Ni3Sn4 (space group #12), -3.6% uniaxial strain along [100], other dimensions held
functional: DFT-PBEsol
E_strain: 15.74 meV per atom
uniaxial tensile stress (negative in compression): -8.269 GPa

In2Al3As3Sb2 (space group #44), +1.5% biaxial strain in the (001) plane
functional: DFT-HSE06
calculated Eg (direct): 1.025 eV
E_strain: 3.326 meV per atom
average in-plane stress (tensile positive): 1.321 GPa

Sc3Ag2In (space group #123)
functional: BEEF-vdW
lowest zone-center optical phonon frequency (negative if imaginary): 72.22 cm⁻¹

ZrV2S (space group Cmcm)
functional: r2SCAN+SOC
ΔEf: -0.82 eV atom⁻¹